Calculated properties

dissociative ionization of gaseous IrHF into IrF + H⁺ + 2 e⁻ by electron impact was studied in B2GP-PLYP-D3(BJ)//ωB97X-D3(BJ) (remark: not checked against measurements; includes a large, rough spin-orbit shift; a ground state's spin is unsure), where its thermodynamic threshold energy at 0 K equals 16.40 eV. the gas-phase dissociative ionization e⁻ + ZnEt(vinyl) → ZnEt⁺ + C2H3 + 2 e⁻ was studied in r2SCAN-D4//ωB97X-D3(BJ) (remark: not checked against measurements), where its thermodynamic threshold energy at 0 K equals 10.25 eV. the gas-phase dissociative ionization e⁻ + SiMe2Br → SiMe2 + Br⁺ + 2 e⁻ was studied in PBE0-D3(BJ)//ωB97X-D3(BJ) (remark: not checked against measurements), where its thermodynamic threshold energy at 0 K equals 15.06 eV. the gas-phase dissociative ionization e⁻ + Mo(CO)4(CNMe) → Mo(CO)4 + CNMe⁺ + 2 e⁻ (CNMe: methyl isocyanide) was studied in ωB97M-V//ωB97X-D3(BJ) (remark: not checked against measurements), where its thermodynamic threshold energy at 0 K equals 13.13 eV.